Calculated properties

| formula | space group | case | theory | remark | energy of substitution [eV] |
|---|---|---|---|---|---|
| CdHgSTe | R3m | Bi substituting for Te, 1 in 7 | r2SCAN meta-GGA | doubtful: it includes the strain energy of another functional's geometry | 1.85 |
| bismuth oxysulphide | I4/mmm | N_O, on 1 of 10 sublattice sites | LAK | doubtful: it includes the strain energy of another functional's geometry | 4.44 |